Computed values

At the HSE level, the Fe 2p3/2 photoelectron line of Al2FeMn in P4/mmm shows an electron binding energy with the Fermi level taken as zero of 705.27 eV.
According to HSE, the Ca 2p3/2 photoelectron line of ordered Sr0.5Ca0.5RuSi2 in Pm has an electron binding energy with the Fermi level taken as zero of 344.54 eV.
According to HSE, the Si 2p3/2 photoelectron line of ordered TiGe0.5Si1.5 in C2221 has an electron binding energy with the Fermi level taken as zero of 99.01 eV.
At the r²SCAN level, the Al 2p photoelectron line of AlTa2C MAX phase (reference: aluminium, in space group 225) shows an electron binding energy with the Fermi level taken as zero of 72.39 eV, a binding energy shift ΔE_B of -0.31 eV, an initial-state contribution to the core-level shift of -0.61 eV and a final-state contribution to the core-level shift of 0.30 eV.
According to r²SCAN, the Pt 4f core level of Y2IrPtSi4 in Amm2 (reference: platinum, in space group 225) has an electron binding energy with the Fermi level taken as zero of 72.80 eV, a binding energy shift ΔE_B of 1.73 eV, an initial-state contribution to the core-level shift of 0.93 eV and a final-state contribution to the core-level shift of 0.80 eV.
At the r²SCAN level, the Cu 2p photoelectron line of CuYSb2 in P4/nmm (reference: copper, in space group 225) shows an electron binding energy with the Fermi level taken as zero of 933.18 eV, a binding energy shift ΔE_B of 0.48 eV, an initial-state contribution to the core-level shift of 0.12 eV and a final-state contribution to the core-level shift of 0.36 eV.
According to r²SCAN, the Nb 3d photoelectron line of NbAs in I41md (reference: niobium, in space group 229) has an electron binding energy with the Fermi level taken as zero of 203.44 eV, a binding energy shift ΔE_B of 1.14 eV, an initial-state contribution to the core-level shift of 1.20 eV and a final-state contribution to the core-level shift of -0.06 eV.
According to r²SCAN, the Fe 2p photoelectron line of Fe2Si in P-3m1 (reference: LaFePO, in space group 129) has an electron binding energy with the Fermi level taken as zero of 707.29 eV, a binding energy shift ΔE_B of 0.49 eV, an initial-state contribution to the core-level shift of 0.22 eV and a final-state contribution to the core-level shift of 0.27 eV.
According to r²SCAN, the Sn 3d photoelectron line of Sn7Ru3 in Im-3m (reference: white tin, in space group 141) has an electron binding energy with the Fermi level taken as zero of 484.69 eV, a binding energy shift ΔE_B of -0.21 eV, an initial-state contribution to the core-level shift of -0.40 eV and a final-state contribution to the core-level shift of 0.19 eV.
According to r²SCAN, the Ir 4f photoelectron line of Ir2B3 in P63/mmc (reference: iridium, in space group 225) has an electron binding energy with the Fermi level taken as zero of 61.33 eV, a binding energy shift ΔE_B of 0.53 eV, an initial-state contribution to the core-level shift of 0.22 eV and a final-state contribution to the core-level shift of 0.31 eV.
At the r²SCAN level, the Al 2p photoelectron line of Al2Ta3C in P4132 (reference: aluminium, in space group 225) shows an electron binding energy with the Fermi level taken as zero of 72.36 eV, a binding energy shift ΔE_B of -0.34 eV, an initial-state contribution to the core-level shift of -0.73 eV and a final-state contribution to the core-level shift of 0.39 eV.
According to r²SCAN, the Sc 2p core level of Sc3SnC in Pm-3m (reference: scandium, in space group 194) has an electron binding energy with the Fermi level taken as zero of 398.63 eV, a binding energy shift ΔE_B of 0.33 eV, an initial-state contribution to the core-level shift of 0.15 eV and a final-state contribution to the core-level shift of 0.19 eV.
At the r²SCAN level, the Zr 3d photoelectron line of FeZrP in Pnma (reference: zirconium, in space group 194) shows an electron binding energy with the Fermi level taken as zero of 179.00 eV, a binding energy shift ΔE_B of 0.20 eV, an initial-state contribution to the core-level shift of 0.02 eV and a final-state contribution to the core-level shift of 0.18 eV.
According to r²SCAN, the Cu 2p core level of L12 PdCu3 in Pm-3m (reference: copper, in space group 225) has an electron binding energy with the Fermi level taken as zero of 932.29 eV, a binding energy shift ΔE_B of -0.41 eV, an initial-state contribution to the core-level shift of -0.50 eV and a final-state contribution to the core-level shift of 0.09 eV.
At the r²SCAN level, the V 2p photoelectron line of cubic V3Si (reference: vanadium, in space group 229) shows an electron binding energy with the Fermi level taken as zero of 512.10 eV, a binding energy shift ΔE_B of 0.00 eV, an initial-state contribution to the core-level shift of -0.07 eV and a final-state contribution to the core-level shift of 0.07 eV.
At the r²SCAN level, the O 1s core level of NbO in Pm-3m (reference: IrO2, in space group 136) shows an electron binding energy with the Fermi level taken as zero of 531.62 eV, a binding energy shift ΔE_B of 1.62 eV, an initial-state contribution to the core-level shift of 1.06 eV and a final-state contribution to the core-level shift of 0.55 eV.